DFT results

Task: estimate the r²SCAN-D4/SMD//B3LYP-D4 with 12 explicit outer waters result for [Ru(C3H3O4)(H2O)4]⁺(aq) = [Ru(C3H2O4)(H2O)4](aq) + H⁺(aq) (ligand, in any protonation state: malonate) (remark: the same calculation in ωB97M-V/SMD missed its lab check; the method's mean absolute error on like measurements is 2.6 log units).
Answer: pK_a at 25 °C 0.5

Task: estimate the hybrid DFT (HSE06) result for Bi on S's site in 1T-HfS2 in P-3m1 (with the pure elements as reservoirs) (remark: not converged with the cell's size; an unsure finite-size correction; not checked against measurements).
Answer: E_form at the VBM (q = +5) 0.04 eV